First-principles data

formula  symmetry  case  theory  result  experiment
GdPtHgMg  F-43m, no. 216  -  GGA-PBEsol  net magnetic moment μ 1.79 μB/atom  -
Si  C2/m, no. 12  uniaxially strained by +3.6% along [100], zero transverse strain  PBE0@PBE  computed VBM–CBM gap 1.53 eV  unstrained Si (diamond structure, Fd-3m): band gap = 1.12 eV